HSE06+D3(BJ) run on trigonal Hf1 Se2 Te2 Ti1 (space group P-3m1) finished: computed bandgap energy = 0.00 eV
mBEEF run on tetragonal Co8 Cr2 Ga1 In5 (space group I4/mmm) finished: D(E) averaged from about 0.4 eV below to about 0.4 eV above EF = 0.703 states/eV per atom, DOS spin polarization near EF = -9.37 %, maximum site-projected spin moment = 1.852 μ_B
r2SCAN run on Cr3Si-type V3Pt, -1% biaxial strain in the (001) plane finished: theoretical density = 10.67 g cm⁻³, average distance from each atom to its closest neighbor = 2.444 angstrom, minimum first-shell distance around Pt = 2.653 angstrom, longest Pt bond length in the first coordination shell = 2.682 angstrom, out-of-plane strain ε⊥ for the (001) orientation = 0.649 %
SevenNet-l3i5 (machine-learned potential) run on orthorhombic Co2 Cu1 Zr3 (space group Cmmm) finished: lowest zone-centre optic mode frequency (negative when imaginary) = -51.37 cm^-1
PBEsol run on tetragonal Mg2 O3 Zn1 (space group I4/mmm), +1% biaxial strain in the (100) plane (remark: doubtful) finished: hole effective mass (harmonic mean over directions) = 0.841 m0
PET-OMAD-S (machine-learned potential) run on orthorhombic Al1 S1 Zr3 (space group Cmcm) (remark: doubtful: it relaxed to a cell whose proportions differ from the given one's by over 8%) finished: lowest zone-centre optic mode frequency (negative when imaginary) = 87.29 cm^-1
rev-vdW-DF2 run on rhombohedral Mo1 Ta4 Te10 (space group R3m) finished: computed bandgap energy = 0.00 eV
MACE-MPA-0 (machine-learned potential) run on rhombohedral Fe1 O6 Sb2 Sr1 (space group R3) finished: elastic constant C44 = 23.65 GPa, Hill-averaged Poisson ratio = 0.329, longitudinal sound speed in the polycrystalline material = 3.370 km s⁻¹, polycrystalline transverse sound velocity = 1.701 km s⁻¹, Debye temperature derived from elastic moduli = 225.5 K
r2SCAN run on cubic Mo2 O4 Zn1 (space group Fd-3m), -1.5% uniaxial strain along [110] finished: theoretical density = 6.877 g cm⁻³, average distance from each atom to its closest neighbor = 1.947 angstrom, minimum first-shell distance around O = 1.879 angstrom, longest O bond length in the first coordination shell = 2.115 angstrom, average transverse strain = 0.649 %
SCAN+rVV10 run on trigonal Fe2 Ru1 S9 Sr3 (space group P-3m1) (remark: doubtful: it includes the strain energy of another functional's geometry) finished: ΔHf = -1.00 eV atom⁻¹
PBEsol run on trigonal C1 Hf1 Mo1 N1 (space group P3m1) finished: D(E) averaged from about 0.2 eV below to about 0.2 eV above EF = 0.373 states/eV per atom
rVV10 run on C4O2Se4 (space group P21/c), +0.75% biaxial strain in the (010) plane finished: strain-induced change in total energy = 0.310 meV/atom, average in-plane stress (tensile positive) = 0.342 GPa